Computed values

* bare Al(111) substrate, ordered monolayer of the phosphonic acid C12H24F3O3P (R-PO(OH)2 → RPO3H* + ½ H2, R = 12,12,12-trifluorododecyl): rev-vdW-DF2 (remark: not checked against measurements; a thicker slab binds a little more weakly; a small difference, which magnifies errors) grafting energy per additional molecule between grafting densities of 3.63 and 4.15 nm⁻² (negative = favourable) -3.2 eV, grafting energy per additional molecule between grafting densities of 4.15 and 4.84 nm⁻² (negative = favourable) -2.9 eV
* Si2H6/CoSi2(111) (Si-terminated) with 3.4 EtCp/nm² preadsorbed, simulation cell of 1.49 nm² in the surface plane: rev-vdW-DF2 (remark: the layer has a lower arrangement that the search missed) r_max(Si–H), adsorbate-internal bonds 1.50 angstrom, Si–Si bond distance in the adsorbate 2.35 angstrom
* individual F atom on the (10-10) surface of Ru: RPBE (remark: the same calculation in r2SCAN+rVV10 missed its lab check on barriers; the slab's magnetism may be an artefact) ΔE_hop, second easiest direction 0.602 eV
* gaseous Sb(SMe)3, name: tris(methanethiolato)antimony: binary-encounter-Bethe (BEB) theory on Hartree-Fock orbitals with an ωB97M-V threshold (remark: this method missed its lab check) total electron ionization (EI) cross-section maximum 24.2 Å²